First-principles data

[r2SCAN+rVV10] Ag2ZnPtS4 (R-3m, No. 166): density = 7.24 g/cm³, energy above competing phases = 189 meV/atom, cohesive energy = 3.57 eV/atom, states at Fermi level = 0.45 per eV per atom
[r2SCAN+rVV10] AuTaWTe5 (P2/c, No. 13): density = 9.32 g/cm³, energy above competing phases = 46 meV/atom, cohesive energy = 4.31 eV/atom, states at Fermi level = 0.33 per eV per atom